Computed values

| Crystal | Space group | Case | Method | Remark | Result |
|---|---|---|---|---|---|
| Ba2BiNbO6 | P4/mmm, #123 | pressure: 4 GPa | PW91 | - | density of states within about 0.2 eV of the Fermi energy 0.115 states/eV per atom |
| Ru5Pt | P-6m2, #187 | - | DFT-LDA | - | density of states within about 0.2 eV of the Fermi energy 0.906 states/eV per atom |
| TiVFe2 | P4/mmm, #123 | - | DFT-LDA | - | density of states within about 0.2 eV of the Fermi energy 1.057 states/eV per atom; ⟨vF⟩ 2.196 10⁵ m/s; spin polarisation near the Fermi level 42.59 %; largest on-site spin moment 0.320 μB |
| LuRuB | P-62m, #189 | +2% (0001) biaxial strain | DFT (PBEsol) | doubtful | density of states within about 0.2 eV of the Fermi energy 0.788 states/eV per atom; strain-induced change in total energy 9.510 meV/atom |
| TaWMo2P4 | Pmm2, #25 | - | DFT (PBE) | - | density of states within about 0.2 eV of the Fermi energy 0.384 states/eV per atom |
| tetragonal diplatinum silicide | - | +1.6% (110) biaxial strain | RPBE | - | density of states within about 0.2 eV of the Fermi energy 0.256 states/eV per atom; ⟨vF⟩ 10.46 10⁵ m/s |
| Zn3PAs | Pmm2, #25 | in the Zn3PSb lattice | PBE+D3 | - | density of states within about 0.2 eV of the Fermi energy 0.154 states/eV per atom |
| ZrTi3N4 | Cmmm | - | PW91 | - | density of states within about 0.2 eV of the Fermi energy 0.429 states/eV per atom |
| B2 HfOs | - | +2% (111) biaxial strain | PW91 | - | density of states within about 0.2 eV of the Fermi energy 0.143 states/eV per atom; strain-induced change in total energy 16.17 meV/atom; mean biaxial stress (tension positive) 7.408 GPa |
| selenium | Pbam, #55 | - | PBE+D3(BJ) | - | density of states within about 0.2 eV of the Fermi energy 0.475 states/eV per atom; relative energy vs. the P3121 polymorph 99.30 meV/atom |
| Zr2TaNb2N5 | Imm2, #44 | ε_[100] = +2%, uniaxial | DFT (PBE) | - | density of states within about 0.2 eV of the Fermi energy 0.394 states/eV per atom; σ (uniaxial, tension positive) 6.143 GPa |
| HfNbCN | R3m, #160 | - | DFT (PBE) | - | density of states within about 0.2 eV of the Fermi energy 0.339 states/eV per atom; ⟨vF⟩ 6.518 10⁵ m/s |
| TiNbRu2 | P4/mmm, #123 | in the TiMoRu2 lattice | DFT (PBE) | - | density of states within about 0.2 eV of the Fermi energy 0.846 states/eV per atom; ⟨vF⟩ 3.921 10⁵ m/s |
| Ta3NbC4 | C2/m, #12 | ε_[010] = +0.8%, uniaxial | DFT (PBEsol) | - | density of states within about 0.2 eV of the Fermi energy 0.336 states/eV per atom; strain-induced change in total energy 0.985 meV/atom; σ (uniaxial, tension positive) 4.112 GPa |
| Hf3TiN4 | Cmmm, #65 | - | DFT-LDA | - | density of states within about 0.2 eV of the Fermi energy 0.357 states/eV per atom |
| WMoC2 | Pmm2 | +0.8% uniaxial strain along [010] | r2SCAN meta-GGA | - | density of states within about 0.2 eV of the Fermi energy 0.173 states/eV per atom; ⟨vF⟩ 4.947 10⁵ m/s; strain-induced change in total energy 1.175 meV/atom; σ (uniaxial, tension positive) 4.608 GPa |